DFT results

[DFT-HSE06] half-Heusler SnPtZr, (111) surface, terminated by Sn over Pt, from the bulk band edges: E_vac − E_CBM = 3.38 eV
[DFT-HSE06] monoclinic Sb3O4Cl (P2/c, monoclinic), (100) surface, terminated by half a layer of Cl over Sb, from the bulk band edges: E_vac − E_CBM = 3.39 eV
[DFT-r2SCAN] orthorhombic Ti2Mg2BaO7 (Imm2, orthorhombic), (010) surface, terminated by O over 2 Mg, from the bulk band edges: E_vac − E_CBM = 3.38 eV
[r2SCAN+rVV10] monoclinic C8H10K4O13 (C2, monoclinic), (20-1) surface, terminated by K over KO, from the bulk band edges: E_vac − E_CBM = 0.53 eV